1. Ba2Pd4Ga3Ge (P-4m2): DFT (r2SCAN) reflectance (λ = 450 nm) 49 %, reflectance (λ = 550 nm) 68 %, reflectance (λ = 633 nm) 68 %, reflectance (λ = 650 nm) 69 %
2. MgV2(PO4)2 (C2/c): r2SCAN+U Bader partial charge averaged over Mg sites 1.79 e, Bader partial charge averaged over V sites 1.57 e, Bader partial charge averaged over P sites 3.87 e, Bader partial charge averaged over O sites -1.59 e
3. Ba2Pd4CuGa3 (P-4m2): DFT (r2SCAN) bare conduction-electron plasma energy Ep 4.28 eV, minimum unscreened ħω_p over polarizations 3.04 eV, first (lowest) plasmon energy 11.00 eV, localised surface plasmon Q factor (−ε1/ε2) for 633 nm light 0.50, solar absorptance αs (opaque) 37 %, luminous transmittance T_lum for a 10 nm thin film 38 %
4. MnCuGa (P-62m): DFT (r2SCAN) total magnetic moment per atom 0.00 μB per atom
5. CaRhAuSi2 (I-4m2): DFT (r2SCAN) DOS(EF) (with SOC) 0.57 per eV per atom
6. NbMn4Rh (F-43m): DFT (r2SCAN) DOS at the Fermi level 0.58 per eV per atom
7. InWO2 (C2/m): hybrid DFT (HSE06) calculated energy band gap 0.00 eV
8. TmNiO3 perovskite (P21/c): r2SCAN+U 44 component of the elastic stiffness tensor in Voigt notation 118 GPa, 55 component of the elastic stiffness tensor in Voigt notation 82.4 GPa, 66 component of the elastic stiffness tensor in Voigt notation 107 GPa, 15 component of the elastic stiffness tensor in Voigt notation -0.7 GPa, 25 component of the elastic stiffness tensor in Voigt notation -4.4 GPa, 35 component of the elastic stiffness tensor in Voigt notation 7.9 GPa
9. KNaZrS3 (C2/c): r2SCAN+rVV10 mean K Bader volume 22.8 Å^3, mean Na Bader volume 9.3 Å^3, mean Zr Bader volume 13.8 Å^3, mean S Bader volume 36.6 Å^3
10. MgZr3 (P4/mmm): DFT (r2SCAN) mean Mg Bader volume 10.5 Å^3, mean Zr Bader volume 27.4 Å^3
11. Cu2MnSbO4 (P-3m1): r2SCAN+U (remark: elastically unstable) 11 component of the elastic stiffness tensor in Voigt notation 95.2 GPa, 12 component of the elastic stiffness tensor in Voigt notation 93.9 GPa, 13 component of the elastic stiffness tensor in Voigt notation 111 GPa, 33 component of the elastic stiffness tensor in Voigt notation 301 GPa, 44 component of the elastic stiffness tensor in Voigt notation 14.8 GPa, 14 component of the elastic stiffness tensor in Voigt notation 8.2 GPa
12. BaMgAgZn2 (Imm2): DFT (r2SCAN) 44 component of the elastic stiffness tensor in Voigt notation 21.1 GPa, 55 component of the elastic stiffness tensor in Voigt notation 20.8 GPa, 66 component of the elastic stiffness tensor in Voigt notation 10.7 GPa
13. TiSnS3 (P21/m): r2SCAN+rVV10 minimum titanium–sulfur bond distance d_min 2.41 Å, minimum tin–sulfur bond distance d_min 2.56 Å
14. CrTaS4 (P2/m): r2SCAN+rVV10 Bader partial charge averaged over Cr sites 1.38 e, Bader partial charge averaged over Ta sites 2.21 e, Bader partial charge averaged over S sites -0.90 e
15. CaLaPd5Sn2 (P4/mmm): DFT (r2SCAN) DOS at the Fermi level 0.40 per eV per atom
16. CaMnOSe (Pnma): hybrid DFT (HSE06) calculated smallest direct gap 3.24 eV